formula; space group; method; theoretical band gap [eV]
CuSnBi; R-3m; HSE06+D3(BJ); 0.00